Simulation summary

Ca1 Eu3 O8 Si2 (P-3m1, No. 164)
functional: DFT-r2SCAN
max. atomic moment: 6.86 Bohr magnetons
saturation magnetisation μ_0M_s: 1.27 T
E(lowest non-FM order) − E(FM): 3 meV per magnetic atom